compound  space group  method  CIELAB lightness L*  CIELAB red-green coordinate a*  CIE b*  C*ab
cubic TiPdZnIn  F4̄3m  r2SCAN  70  4  1  4